- the gas-phase oxidative addition Pt(CH3)2(CO) + H2 → PtH2(CH3)2(CO): CCSD(T)//ωB97X-D3(BJ) (remark: the same calculation in ωB97M-V missed its lab check on activation energies; strong spin-orbit coupling is left out; its basis overbinds saddles with such heavy atoms, so the barrier is probably too low) H(TS) − H(separated reactants) at 298 K for triplet step 2 of 2 200.9 kJ mol⁻¹
- bare C54 TiSi₂(001) surface, reaction Si(nPr)(OMe)3 → Si(nPr)(OMe)2* + OMe* (Si(nPr)(OMe)3 = trimethoxy(propyl)silane), 1.57 nm² surface unit cell: r2SCAN+rVV10 (remark: this method missed its lab check on barriers; the slab has a lower form) energy of the transition state with respect to the separated reactants -2.01 eV